First-principles data

Ni2MoTe6 (C2/m)
functional: r²SCAN+rVV10
remark: not the ground state
mean bond length between the Ni site and its 8 nearest neighbours: 2.899 Å

Ni13Co2 (C2/m)
functional: DFT-r2SCAN
mean bond length between the Ni site and its 8 nearest neighbours: 2.456 Å

Ni3AuIn5Sn3 (Cm)
functional: DFT-r2SCAN
mean bond length between the Ni site and its 8 nearest neighbours: 2.688 Å